Computed values

compound & functional & remark & result \\
\hline
AlH3I adsorbed on Al-terminated γ-TiAl(110) & rev-vdW-DF2 & a bond is so stretched that an adsorbate may be little more than its pieces & nearest surface Ti distance from adsorbate Al 2.74 Å; shortest adsorbate-surface Al-Al bond length 2.77 Å; nearest surface Al distance from adsorbate H 1.77 Å; nearest surface Ti distance from adsorbate H 1.85 Å; length of the Al–H bond in the adsorbed state 1.78 Å; length of the Al–I bond in the adsorbed state 2.54 Å \\
Al(CH3CH(CH2)CH3)Br2 adsorbed on Al-terminated Al3Ti(110) & rev-vdW-DF2 & - & nearest surface Ti distance from adsorbate Al 2.80 Å; shortest adsorbate-surface Al-Al bond length 2.98 Å; nearest surface Al distance from adsorbate Br 2.49 Å; d_max(Al-Br) within the adsorbate 2.66 Å; length of the Al–C bond in the adsorbed state 2.00 Å; intra-adsorbate C–C bond length 1.53 Å \\